crystal	space group	system	theory	theoretical band-gap energy [eV]
MoCo4Al5	P4/mmm	+2.4% biaxial strain in the (001) plane, other dimensions held	HSE03	0.00
C$_{52}$H$_{32}$N$_6$	#2	-	DD-RSH-CAM	3.58